First-principles data

crystal; system; theory; remark; CTL (0/-1) referenced to the VBM of single-layer WS2 [eV]; thermodynamic (0/-1) charge-state transition level below the CB minimum of single-layer WS2 [eV]; Et − Ev (0/-1), a-HfO2 [eV]; depth of the (0/-1) defect level below the conduction band edge of amorphous HfO2 [eV]
interstitial O near the interface of amorphous HfO2 on monolayer WS2; 0.1 Å into the monolayer WS2 from interface 1, bonded to 1 S at charge 0, bonded to 1 H + 1 Hf at charge -2; HSE06+D3(BJ); "one site in one model; a metastable level; its depth differs with its charge; this method missed its lab check"; 2.04; 0.03; 3.30; 2.26